Simulation summary

r2SCAN meta-GGA predicts that NiGaSe2 in Pmn21 has a volume of 20.9 A^3/atom.
DFT (PBEsol) predicts that InAl2Ga2Sb5 in P1 has a volume of 30.0 A^3/atom.